Formula & Space group & Case & Method & Remark & Result \\
\hline
COOH adsorbed on Ir(111) precovered with 1.9 acac per nm² & - & 1.61 nm² cell, acac: acetylacetonate & r²SCAN+rVV10//rev-vdW-DF2 & the same calculation in rev-vdW-DF2 missed its lab check on clean surfaces & formation energy (against H2O(g), CH4(g) and H2(g)) 0.86 eV \\
amorphous gallium zinc oxide with an atomic Ga:Zn ratio of 5:1 & - & Zn atom (bonded to 4 O; to 5 O without the defect; 2.92 Å from the defect) at interstitial H (charge +1; as a hydroxyl; nearest metals Ga at 2.3 Å, Ga at 2.8 Å, Ga at 2.9 Å, Zn at 2.9 Å and Ga at 3.1 Å) & DFT (r2SCAN) & such values missed their lab check; a learned potential made the glass & quadrupole coupling C_Q of ⁶⁷Zn 26.7 MHz; field-gradient asymmetry η 0.54 \\
a single Ga adatom on monolayer MoSe2 & - & - & DFT-PBEsol & the same calculation in r2SCAN+rVV10 missed its lab check on barriers & hopping diffusion barrier in the easiest direction 0.193 eV \\
OOH adsorbed on Ru(0001) precovered with 3.1 Me-amd per nm² & - & 1.59 nm² cell, Me-amd: N,N'-dimethylacetamidinate & rev-vdW-DF2 & this method missed its lab check on clean surfaces; an adsorbed state may be short-lived & formation energy (against H2O(g) and H2(g)) 2.91 eV \\
bare C54-TiSi2(001) & - & O atom (bonded to 2 Si and Ti of the surface) of reacted W(CO)6 (split into C6O5W (on Si and Ti) and O (on Si and Ti)), coverage 0.64 per nm² & r²SCAN+rVV10 & the thin slab distorts; the surface is metastable, as it has a lower form; other products may be lower & shortest bond length O-Si (to the surface) 1.77 Å; longest bond length O-Si (to the surface) 1.78 Å; bond length O-Ti (to the surface) 2.14 Å; height above the adsorbate-free surface's top heavy atom 0.8 Å \\
interstitial B at the Si-terminated NiSi$_2$(111)/Ta-terminated WC-type TaN(0001) coincidence interface & - & one solute atom per 0.88 nm², matched at 7:12 surface cells, rotated by 10.9°, TaN strained by -1% and -1% & RPBE & the same calculation in r2SCAN missed its lab check; an idealized interface, with no sites tried inside the TaN; the fracture surfaces are metastable; the conductor would break within itself first; a host atom has crossed to the other face & Rice-Wang change in the work of separation per solute atom (negative if embrittling) (solute on the NiSi2 fracture surface) 0.47 eV \\
clean Pt(111) surface & - & band of the symmetric Ru-O stretch of O bonded to Pt and Ru (one mode per cell) at the reacting site after the step RuO4 → RuO3* + O*, 1.1 nm² cell & DFT-PBEsol & not checked against measurements; the product may have lower forms & infrared intensity (per cell, field normal to the surface) 3.2 km/mol \\
wurtzite AlN & No. 186 & native nitrogen interstitial next to scandium substituting for aluminum, in its lowest form at each charge & DD-r²SCAN & not checked against measurements & relaxation volume (charge -1, Fermi level at the valence band top) 16.7 Å³; relaxation volume (charge -1, Fermi level at the conduction band bottom) 9.7 Å³; slope of the formation energy with tensile biaxial strain in the (001) plane (charge -1, Fermi level at the valence band top) -603 meV/%; slope of the formation energy with tensile strain under uniaxial stress along [100] (charge -1, Fermi level at the valence band top, minimum over orientations) -216 meV/%; slope of the formation energy with tensile strain under uniaxial stress along [100] (charge -1, Fermi level at the valence band top, maximum over orientations) -213 meV/% \\
TaAs & I41md & free-standing 1.17 nm thick (001) film, 8 atomic layers, unlike faces with the top one Ta-terminated, with 8.4 H atoms/nm² adsorbed in an ordered layer on the top face, 300 K, current along the less conductive in-plane <100> axis & DFT (r2SCAN) & not checked against measurements & ballistic conductance per width 4.26 G₀/nm; ballistic conductance per cross-sectional area 0.281 ×10¹⁵ S/m²; ratio to the bulk's ballistic conductance per area 6.89; ratio to the bulk's conductivity (at the same constant relaxation time) 3.72 \\
molybdenum interstitial in amorphous TeO$_2$ & - & charge 0, mean over cells' lowest sites & DFT (r2SCAN) & a learned potential made the glass & Bader charge of Mo 2.81 e; net spin moment 0.0 μB \\
the aqueous cleavage of the Si-Si bond of SiH2F-SiH3 (a cluster model of silicon) by water (helped by H3PO4) & - & 3 further explicit waters, etchant at 1 mol/L, associative path & ωB97M-V/C-PCM//B3LYP-D4 & this method missed its lab check & Gibbs energy of the reactant complex relative to the separated reactants (25 °C) 33.4 kJ/mol; Gibbs energy of the first transition state relative to the separated reactants (Si-O forms and H transfer, 25 °C) 100.5 kJ/mol; Gibbs energy of the first intermediate relative to the separated reactants (adduct, 25 °C) 70.8 kJ/mol; Gibbs energy of the second intermediate relative to the separated reactants (with the bond broken and a new group on the center, 25 °C) 97.7 kJ/mol; Gibbs energy of the product complex relative to the separated reactants (25 °C) -84.6 kJ/mol \\
clean Mo(110) surface & - & band of the symmetric Mo-C stretch of CH bonded to two C and Mo (mixed with the symmetric Mo-C stretch of CH bonded to two C and two Mo; one mode per cell) at the reacting site after the step C5H5* → C5H4* + H* (earlier: Cp is adsorbed alone), 1.1 nm² cell & DFT-PBEsol & the product may have lower forms & mean length of the stretching bonds 2.291 Å \\